Simulation summary

At the DFT (r2SCAN) level, La2Ti2O7 (lanthanum dititanate) [Cmc21] shows an electron polaron mass of 6.0 m_e.
According to DFT (r2SCAN), CaPtTeO6 [P312] has an electron polaron mass of 6.0 m_e and a hole polaron mass of 6.9 m_e.
According to DFT (r2SCAN), BaSi6N8 [Imm2] has an electron polaron mass of 2.1 m_e.
According to DFT (r2SCAN), Ag2SO3 (silver sulphite) [P21/c] has an electron polaron mass of 6.4 m_e.
At the DFT (r2SCAN) level, InB5O8(OH)2 [C2] shows an electron polaron mass of 3.1 m_e.
At the DFT (r2SCAN) level, TaNbO2N2 [C2/m] shows an electron polaron mass of 1.9 m_e.
According to r2SCAN+rVV10 and r2SCAN, Mg3AsP [P21/m] has an electron polaron mass of 0.54 m_e.
At the DFT (r2SCAN) level, half-Heusler YNiBi [F-43m] shows an electron polaron mass of 0.67 m_e.
At the DFT (r2SCAN) level, MgCdSi2As4 [I-4] shows an electron polaron mass of 0.29 m_e and a hole polaron mass of 0.35 m_e.
At the DFT (r2SCAN) level, indium vanadate-I shows an electron polaron mass of 13 m_e and a hole polaron mass of 13 m_e.
At the DFT (r2SCAN) level, MgZn4O5 [P3m1] shows an electron polaron mass of 0.36 m_e.
At the DFT (r2SCAN) level, BaHf(BO3)2 [R-3] shows an electron polaron mass of 4.6 m_e.
At the DFT (r2SCAN) level, ordered Sn0.5Ge0.25Si0.25 [I-42d] shows an electron polaron mass of 0.022 m_e and a hole polaron mass of 0.23 m_e.
According to DFT (r2SCAN), hexagonal perovskite Ba5Ta4O15 has an electron polaron mass of 3.8 m_e.
According to r2SCAN+rVV10 and r2SCAN, Cs2HgPdCl6 [I4/mmm] has an electron polaron mass of 1.6 m_e and a hole polaron mass of 2.0 m_e.
According to DFT (r2SCAN), Sc4C3 [I-43d] has an electron polaron mass of 0.38 m_e.
At the r2SCAN+rVV10 and r2SCAN level, PdSe2O5 [C2/c] shows an electron polaron mass of 5.0 m_e.
According to DFT (r2SCAN), Mg2InNbO6 [R3] has an electron polaron mass of 2.9 m_e and a hole polaron mass of 6.3 m_e.
According to DFT (r2SCAN), LiSrAl3N4 (strontium lithium nitridoaluminate) [P-1] has an electron polaron mass of 0.81 m_e.
According to DFT (r2SCAN), TaTeO5 [P1] has an electron polaron mass of 1.8 m_e.
According to DFT (r2SCAN), AgBS2 [P21] has an electron polaron mass of 2.5 m_e and a hole polaron mass of 2.6 m_e.
According to DFT (r2SCAN), β-magnesium molybdate [C2/m] has an electron polaron mass of 20 m_e.
At the DFT (r2SCAN) level, gamma-triphosphorus pentanitride shows an electron polaron mass of 1.4 m_e.
According to DFT (r2SCAN), Mg2TiSnO6 [R3] has an electron polaron mass of 4.2 m_e.
According to r2SCAN+rVV10 and r2SCAN, β-SeO2 [Pmc21] has an electron polaron mass of 2.1 m_e.
According to DFT (r2SCAN), BiO2 (bismuth tetroxide) [Pmc21] has an electron polaron mass of 2.5 m_e.
At the r2SCAN+rVV10 and r2SCAN level, HfP2Se6 [R3] shows an electron polaron mass of 1.6 m_e.
According to DFT (r2SCAN), Au2(Se2O5)(SeO3)2 [C2/c] has an electron polaron mass of 3.4 m_e.
According to r2SCAN+rVV10 and r2SCAN, Pb3O2I2 [Pnma] has an electron polaron mass of 1.2 m_e.
According to DFT (r2SCAN), GeS (germanium monosulfide) [P212121] has an electron polaron mass of 0.43 m_e.
At the DFT (r2SCAN) level, Ba3MgTiWO9 [P63mc] shows an electron polaron mass of 3.5 m_e, a hole Frohlich coupling of 5.37 and a hole polaron binding of 339 meV.
At the r2SCAN+rVV10 and r2SCAN level, KYGeS4 [P21] shows an electron polaron mass of 3.6 m_e and a hole polaron mass of 2.0 m_e.